DFT results

Ba₄InP₄ [P4₂/nmc], (110) surface plane, top layer 2 Ba, then 2 P by r²SCAN+rVV10 -> γ_surf 0.46 J/m2